Calculated properties

We ran DD-PBE0 on HSE06 geometries on interstitial Fe in zinc-blende GaAs in F-43m (charge +1, spin 3/2, about C3v symmetry, nucleus: Fe with 4 Ga at 2.56 to 2.62 Å and 6 As at 2.78 to 2.89 Å, part of the defect and with the most spin) (remark: transition-metal guests' couplings missed their lab check; the orbital term is left out, and may be large) and found that its ⁵⁷Fe isotropic HFC constant is -13.7 MHz and its axial component T of the ⁵⁷Fe hyperfine tensor (A∥ = a_iso + 2T) is 2.67 MHz.

When the Fe–N complex (Fe_{Ga}–N_{i}) in gallium nitride (charge +2, spin 2, about C1 symmetry, nucleus: Fe with 5 N at 1.93 to 2.04 Å, part of the defect and with the most spin) is calculated with r2SCAN on HSE06 geometries (remark: transition-metal guests' couplings missed their lab check; may be spin-contaminated; the orbital term is left out, and may be large), the ⁵⁷Fe isotropic HFC constant is -5.88 MHz and the axial component T of the ⁵⁷Fe hyperfine tensor (A∥ = a_iso + 2T) is 2.56 MHz.

We ran DFT-HSE06 on a Fe atom occupying a La lattice site (FeLa) in hexagonal lanthana (charge 0, spin 5/2, about C3v symmetry, nucleus: Fe with 4 O at 1.90 to 1.93 Å, part of the defect and with the most spin) (remark: transition-metal guests' couplings missed their lab check; the orbital term is left out, and may be large) and found that its ⁵⁷Fe isotropic HFC constant is -16.1 MHz and its axial component T of the ⁵⁷Fe hyperfine tensor (A∥ = a_iso + 2T) is -0.02 MHz.

When Fe on Zr's site in monoclinic ZrO2 in P21/c (charge -2, spin 2, about C1 symmetry, nucleus: Fe with 6 O at 2.09 to 2.34 Å, part of the defect and with the most spin) is calculated with DD-PBE0 on HSE06 geometries (remark: transition-metal guests' couplings missed their lab check; the orbital term is left out, and may be large), the ⁵⁷Fe isotropic HFC constant is -21.7 MHz and the axial component T of the ⁵⁷Fe hyperfine tensor (A∥ = a_iso + 2T) is 5.75 MHz.